Computed values

## alpha-ThSi2-type calcium disilicide(112) surface, Si termination above Ca
r2SCAN results
workfunction: 3.96 eV

## Zr3C2S(10-11) surface [P6_3/mmc], Zr termination above C, S (out of CS), 2 Zr (out of 3 Zr), Zr, C (out of CS) and C
r2SCAN results
workfunction: 3.33 eV

## LuFe2Si2(101) surface [I4/mmm], Lu termination above Fe
r2SCAN results
workfunction: 2.76 eV

## Hf5Ge3(0001) surface [P6_3/mcm], a half-occupied layer of Hf termination above Hf3Ge3
r2SCAN results
workfunction: 3.45 eV

## filled skutterudite LaRu4As12 [Im-3], (211) surface, ending in As over LaRu (out of LaRu2) and As
r2SCAN results
workfunction: 4.29 eV

## La5Si4(110) surface [P4_12_12], 2 Si termination above 2 La
r2SCAN results
workfunction: 2.69 eV

## FeCo6Al5(010) surface [Cmmm], Co2Al2 termination above FeCo2Al
r2SCAN results
workfunction: 4.80 eV

## La3Ir2(0001) surface [R-3], a half-occupied layer of La termination above 3 La
r2SCAN results
workfunction: 2.60 eV

## Sc5AsS4(011) surface [Immm], S termination above Sc, S, Sc, S, Sc and S
r2SCAN results
workfunction: 3.59 eV

## Co21Ga2B6(110) surface [Fm-3m], 5 Co termination above 2 B
r2SCAN results
workfunction: 4.83 eV

## Sc3CoIn2(100) surface [P4/mmm], 3 Sc termination above CoIn2
r2SCAN results
workfunction: 3.24 eV

## PtSnTe(110) surface [P2_13], 2 Te termination above Pt2SnTe
r2SCAN results
workfunction: 5.15 eV

## Tb2MgGe2(001) surface [P4/mbm], 2 Tb termination above MgGe2
r2SCAN results
workfunction: 3.50 eV

## Ti6In2N [P4/mmm], (101) surface, ending in half a plane of Ti over TiIn
r2SCAN results
workfunction: 3.60 eV

## C40 molybdenum disilicide(10-10) surface, a half-occupied layer of Mo termination above 2 Si
r2SCAN results
workfunction: 4.04 eV
measured: MoSi2 (I4/mmm): work function 4.5 eV

## GdCuGe(0001) surface [P6_3/mmc], CuGe termination above Gd
r2SCAN results
workfunction: 4.95 eV

## MnFe6Ga(10-10) surface [P-6m2], MnFe termination above 2 Fe
r2SCAN results
workfunction: 4.38 eV

## CaIr2ZnSi [P4/nmm], (112) surface, ending in Si over Ir
r2SCAN results
workfunction: 4.29 eV

## YbSn3 [Pm-3m], (111) surface, ending in YbSn3 over YbSn3
r2SCAN results
workfunction: 3.86 eV

## Ta8CN7(311) surface [Fm-3m], a half-occupied layer of N termination above a half-occupied layer of Ta, CN2 (out of CN3) and 4 Ta
r2SCAN results
workfunction: 4.13 eV

## YFeSi(001) surface [P4/nmm], Y termination above Si
r2SCAN results
workfunction: 2.83 eV

## La2YSi2 [P4/mbm], (001) surface, ending in YSi2 over 2 La
r2SCAN results
workfunction: 3.35 eV

## CaMg4Ag(101) surface [Pmma], Ca termination above Mg
r2SCAN results
workfunction: 3.07 eV

## ScAg4(121) surface [I4/m], ScAg4 termination above ScAg4
r2SCAN results
workfunction: 4.21 eV

## LaTaGe3 [P63/mmc], (0001) surface, ending in LaGe3 over Ta
r2SCAN results
workfunction: 3.62 eV

## Zr3AlC2 MAX phase(0001) surface [P6_3/mmc], Zr termination above C
r2SCAN results
workfunction: 4.54 eV

## YIrO4(10-1) surface [P2_1/c], 2 O termination above O
r2SCAN results
workfunction: 5.80 eV

## BaLa4Cu4FeO13 [P4/m], (110) surface, ending in O over LaO
r2SCAN results
workfunction: 5.03 eV

## TmNi2Al3(10-10) surface [P6/mmm], Ni termination above Tm
r2SCAN results
workfunction: 3.47 eV

## Ta3SiN(001) surface [Cmcm], Ta termination above N
r2SCAN results
workfunction: 3.94 eV

## Ta4C3N [Pm-3m], (210) surface, ending in TaN (out of Ta2CN) over Ta2C2
r2SCAN results
workfunction: 3.39 eV

## Ti4NiIr3 [I4/mmm], (114) surface, ending in Ti4NiIr3 over Ti4NiIr3
r2SCAN results
workfunction: 4.24 eV